PtSe2/MoS2 bilayer was studied in r2SCAN+rVV10 with HSE06 band edges (remark: this method failed a lab check: barrier for holes), where its VBM of MoS2 relative to PtSe2 equals -0.359 eV.
trigonal La2O3(0001)/cubic Pd(100) was studied in r2SCAN+rVV10 (remark: an idealized interface; this method failed its lab check), where its inverse interfacial capacitance density in the static limit equals -0.2 m²/F and its static EOT adder with relaxed ions equals -0.1 Å.
Within r2SCAN+rVV10, the cubic BN(110)/cubic C(110) heterointerface (remark: this method missed its lab check) is found to have a CBM of BN relative to C of -0.97 eV.
the MoIr–diamond(110) interface was studied in DFT (r2SCAN), where its interfacial energy γ equals 4.28 J/m2.
the SrHf0.5Ti0.5O3/PbHfO3 heterojunction on a (001) PrScO3 substrate was studied in a dielectric-dependent hybrid+SOC (remark: this method failed a lab check: barrier for electrons), where its CBM of PbHfO3 relative to SrHf0.5Ti0.5O3 equals -0.246 eV.
Within r2SCAN+rVV10, cubic YRh2(110)/cubic CdTe(110) (remark: this method failed a lab check: work of separation) is found to have a work of separation (WoS) of 1.84 J/m2.
Within r2SCAN+rVV10, I-42d ZnGeAs2(110) on I-42d CuAlSe2(110) is found to have an interfacial separation energy per unit area of 1.37 J/m2, a min. cross-interface atomic distance of 2.33 Å and an interface dipole of -0.02 eV.
Within HSE06+SOC, the Cd0.75Mg0.25Se/Zn0.5625Mg0.4375Se heterojunction on a (110) InP substrate is found to have a CBM of Zn0.5625Mg0.4375Se relative to Cd0.75Mg0.25Se of 0.515 eV, a VBM of Cd0.75Mg0.25Se relative to Zn0.5625Mg0.4375Se of 0.246 eV, a calculated band gap E_g of Cd0.75Mg0.25Se of 1.802 eV and a calculated band gap E_g of Zn0.5625Mg0.4375Se of 2.563 eV.
the Hf2Ga3–SiGe(110) interface was studied in r2SCAN with HSE06 band edges (remark: this method failed its lab check), where its φ_Bn equals 0.59 eV and its φ_Bp equals 0.45 eV.
Within r2SCAN+rVV10 with HSE06 band edges, the monoclinic SrNb2O6(101)/rhombohedral Ge4As2Te7(0001) heterointerface is found to have a VBM of SrNb2O6 relative to Ge4As2Te7 of -3.51 eV and a CBM of SrNb2O6 relative to Ge4As2Te7 of 0.83 eV.
Within r2SCAN+rVV10, Cu3Au(111) bonded to Nb-terminated Nb2AlC(0001) is found to have an interfacial cleavage energy of 4.17 J/m2, a work of adhesion W_ad (at most 2γ_metal) of 3.26 J/m2, a wetting angle of 0 degrees and an equilibrium interfacial distance d_0 of 2.26 Å.
Within r2SCAN+rVV10, the Cu2WS4 homobilayer is found to have an interlayer normal stiffness of 53.9 GPa/nm, an in-plane interlayer spring constant per unit area (k_∥) of 24.4 GPa/nm and a vertical gap between the layers' outermost atomic centres of 2.505 Å.